DFT results

With GGA-PBEsol, we obtain for cation-anion co-doped m-Hf₀.₅Zr₀.₅O₂ (P21/c), Ta on 3.12% of cation sites, N on 1.56% of anion sites (no applied stress, one SQS realization with cell contents Zr₁₆Hf₁₅TaO₆₃N) (remark: not checked against measurements) an energy relative to the polar Pca21 phase of -59.2 meV per formula unit. With HSE06, we obtain for interstitial Si in C in Fd-3m (remark: a lower state may be missing; not converged with the cell's size; a charge may not be stable; the host's gap may be too narrow; this method missed its lab check) a transition level above valence band (-1/-2) of 5.26 eV and a transition level below conduction band (-1/-2) of 0.04 eV. Calculations on Ga-site Cd in IGZO (ZnInGaO₄) in #160 (best-case growth conditions for incorporation, μ_Cd = -1.54 eV and μ_Ga = -3.76 eV with the elemental standard states as zero) with r2SCAN with HSE06 band edges + a polaron self-interaction correction (remark: not converged with the cell's size; not checked against measurements) yield a formation energy with Fermi level at valence band top (charge 0) of 1.96 eV. With GGA-PBEsol, we obtain for gold dialuminide (AuAl₂) in #225 (C1 (fluorite) structure, fully relaxed tensile deformation in the [100] direction) (remark: the same calculation in r2SCAN missed its lab check; in r2SCAN an instability sets in before the peak) an ideal tensile strength (first peak of the true stress) of 20.2 GPa. Calculations on the reaction Ru(tmm)(CO)3(g) + CH3OH(g) → Ru(s) + CH3C(CH2)CH3(g) + HCHO(g) + 3 CO(g) (tmm: trimethylenemethane) with RPBE//rev-vdW-DF2 (remark: this method missed its lab check, putting depositions too far uphill) yield an electronic reaction energy of 2.11 eV, a reaction free energy with each gas at 1 bar (200 °C) of -0.31 eV, a reaction free energy with each gas at 1 bar (300 °C) of -0.76 eV and a reaction free energy with each gas at 1 bar (400 °C) of -1.20 eV. With r2SCAN-D4//PBE0-D3(BJ), we obtain for the gas-phase reaction Ru(CO)4 → Ru(CO)3 + CO (remark: not checked against measurements) a reaction enthalpy at 298 K of 184.9 kJ/mol. With TASK on r2SCAN geometries, we obtain for In2O3 (Ia-3) with Cl on 4.17% of the O sites (1.9×10²¹ cm⁻³) (periodic array of neutral dopants, at the undoped r2SCAN lattice, no spin-orbit coupling) (remark: the same calculation in HSE06 missed its lab check) a theoretical change in the band gap on doping (between the host-like band edges) of -0.032 eV. With LDA, we obtain for magnesium- and tantalum-codoped wurtzite AlN, with 25% and 12.5% of cation sites occupied, respectively ((0001) film, +2% biaxial strain, one Al₃₀Mg₁₂Ta₆N₄₈ SQS) (remark: not checked against measurements) a static permittivity perpendicular to c (at fixed strain) of 9.55 and a static permittivity along c (at fixed strain) of 13.48.